Calculated properties

1. amorphous SiO$_2$ with 4.1 OH per square nanometre, following O-H* + MoO$_2$Br$_2$ → O-MoO$_2$Br* + HBr, H2 adsorbed, 1.45 nm² supercell, gas pressure 10 Pa: transition-state theory on optB88-vdW//r²SCAN+rVV10 (remark: not checked against measurements; one patch of a glass that a learned potential made; the slab has a lower form) log10 of the equilibrium fractional coverage by the intact molecule at 250 °C, ignoring reactions -7.1